DFT (LDA) predicts that anatase-phase TiO2 (biaxially strained (112) film, ε = 0%, space group I41/amd) (remark: not checked against measurements) has a strain energy relative to the stress-free cell of 0.0 meV per formula unit and a mean in-plane stress (positive if tensile) of 0.0 GPa.